InGaSSe2 in Cc, monoclinic by HSE06 hybrid DFT -> computed band gap Eg 2.1 eV
ScNbMoGa in P4mm, -0.5% biaxial strain in the (110) plane by PBEsol+DMFT -> largest screened d-shell local moment in the paramagnetic phase 0.103 μB, largest unscreened (instantaneous) d-shell local moment 1.735 μB, mass enhancement factor 1.084
full-Heusler TaFe2Al, +1.6% biaxial strain in the (110) plane by EAM (force field) -> energy relative to the unstrained structure 4.220 meV per atom, mean in-plane stress (negative in compression) 2.945 GPa
Al7Sn3 in C2/m, monoclinic by GGA-PBEsol (remark: without LO-TO splitting) -> ω_max(Γ) 239 1/cm
MnV2S4 in P-1, on the lattice of MnCr2S4 by HSE12 -> net magnetization 0.0 μB/atom
Ag3SO4F in P-43m, at 4 GPa by HISS -> computed band gap Eg 3.5 eV
Pd5Pb in C2/m, monoclinic by PET-MAD-S 1.6 (machine-learned potential) (remark: without LO-TO splitting) -> ω_max(Γ) 189 1/cm
Hf2TiS6 in P-3m1, trigonal, +1% biaxial strain in the (0001) plane by MACE-MPA-0+D3(BJ) (machine-learned potential) -> lowest ω_opt(Γ) (< 0 if imaginary) -31.10 1/cm
CaZn3SeTe3 in R3m, rhombohedral by DFT-LDA -> lowest ω_opt(Γ) (< 0 if imaginary) 18.27 1/cm
RuIrCu in P4/nmm, tetragonal by PET-OMat-S (machine-learned potential) -> enthalpy of formation 0.0 eV per atom
Cd2Si2PSbAs2 in C2, monoclinic, +2% uniaxial strain along [010], other dimensions held by HSE06 hybrid DFT -> nearest-neighbor distance averaged over all atoms 2.419 Å, shortest Cd–X distance (X in the first shell) 2.585 Å, longest center-to-vertex distance in the Cd coordination polyhedron 2.819 Å
CN6O in Pnma, orthorhombic by r²SCAN+D3(BJ) -> lowest ω_opt(Γ) (< 0 if imaginary) 25.50 1/cm
Zr2TaNbGe2 in P-4m2, tetragonal by HISS+SOC -> average DOS within approximately ±0.2 eV of the Fermi level 0.285 states/eV per atom
Pt4Sn in I4/m, tetragonal by LAK -> atomic volume 17 A^3/atom
Mo2Pd5Ir in Amm2, orthorhombic by HSE06 hybrid DFT -> average DOS within approximately ±0.4 eV of the Fermi level 0.542 states/eV per atom, highest phonon frequency at q = 0 for the cell used in the calculation 239.2 1/cm, formation energy referenced to the P63/mmc phases of MoIr3 and MoPd3 8.477 meV per atom
BaSrS2O8 in R-3, rhombohedral by PBEsol0+SOC -> computed band gap Eg 8.7 eV